Computed values

[DFT-PBEsol] Fe2Si [P-3m1], Sn substituting for Si, 1 in 12: ΔE_sub = 2.61 eV
[DFT-r2SCAN] V3MoO6 [R3, rhombohedral] (remark: doubtful): lattice parameter along the a axis = 4.966 angstrom, c-axis lattice parameter = 14.35 angstrom
[DFT-r2SCAN] CaZn2GaSi [I-4m2, tetragonal], Pb substituting for Ga (PbGa), 1 of 5 replaced (remark: doubtful): ΔE_sub = 1.02 eV
[MACE-MPA-0 (machine-learned potential)] Pd2CuSn [P4/mmm, tetragonal], neutral Cu-on-Sn antisite defect (CuSn), pure-element reservoirs, 32-atom supercell: defect formation energy = 0.51 eV
[BLYP] PdPbF6 [R-3m, rhombohedral]: calculated E_gap = 1.62 eV
[DFT-r2SCAN] HfGe3O8 [C2/m, monoclinic], neutral O vacancy (VO) (site 3 of 3), pure-element reservoirs, 36-atom supercell: defect formation energy = 5.05 eV
[DFT-HSE06] TaCo6Si6 [P6/mmm], (10-11) surface, 3.6 Å film: E_vac − EF = 4.89 eV
[r2SCAN+SOC] (1 0 0)-oriented NbWMo3 surface [I4mm, tetragonal], thickness t = 11.1 Å (remark: doubtful: it includes the strain energy of another functional's geometry): surface formation energy = 3.62 J/m2